{"formula": "TiNbAlN", "sg": "P-6m2, no. 187", "case": "neutral point defect V(Al) (next to 6 Al and 6 Nb), 32-atom supercell, referenced to the pure elements", "xc": "r²SCAN", "defect formation energy [eV]": 3.09}
{"formula": "Zr2MoSi2", "sg": "P4/mbm, no. 127", "case": "neutral point defect V(Mo), 30-atom supercell, referenced to the pure elements", "xc": "MS-PBEl", "remark": "doubtful: it includes the strain energy of another functional's geometry", "defect formation energy [eV]": 2.46}
{"formula": "Al2TaNbO8", "sg": "Cm", "case": "neutral Al vacancy (site 1 of 2), 36-atom cell, from the pure elements", "xc": "MACE-MPA-0 (machine-learned potential)", "defect formation energy [eV]": 11.46}
{"formula": "Be2Cd2Zn3S7", "sg": "Cm, no. 8", "case": "neutral point defect V(S) (next to 1 Be, 1 Cd and 2 Zn), 42-atom supercell, referenced to the pure elements", "xc": "r²SCAN", "defect formation energy [eV]": 3.63}